gaseous Ir(SiH3), name: (silyl)iridium; ωB97X-D3(BJ); Ir-Si distance 2.289 Å
antipolar Pbca phase of ZrO$_{2}$ with 12.5% cation-site Ga and 6.25% anion-site F substitution, σ = 0, single SQS configuration, Zr$_{28}$Ga$_{4}$O$_{60}$F$_{4}$; HSE06 on r²SCAN+rVV10 geometries (remark: not checked against measurements); calculated band gap (counting any defect levels) 5.34 eV
Ta(NH$_{3}$)Cl$_{2}$(ads) → TaCl$_{2}$(ads) + NH$_{3}$(ads) on ε-TaN(10$\bar{1}$1) (N termination); harmonic transition-state theory on rev-vdW-DF2 (remark: this method missed its lab check on barriers; the barrier may be too low, as DFT didn't follow the whole path); log10 of the forward rate constant in s⁻¹ (200 °C) 8.1; log10 of the forward rate constant in s⁻¹ (300 °C) 8.8; log10 of the forward rate constant in s⁻¹ (400 °C) 9.4; log10 of the backward rate constant in s⁻¹ (300 °C, per site at unit coverages) 4.2
neutral Ti atom interacting with a neutral Nb atom in vacuum, pair energy minus the sum of the isolated-atom energies, lowest state found; scalar-relativistic PBE0 (remark: not checked against measurements); interaction energy (0.25 Å apart) 9406.6 eV; interaction energy (0.3 Å apart) 6244.5 eV; interaction energy (0.35 Å apart) 4230.7 eV; interaction energy (0.4 Å apart) 2921.6 eV; interaction energy (0.45 Å apart) 2094.3 eV; interaction energy (0.5 Å apart) 1541.1 eV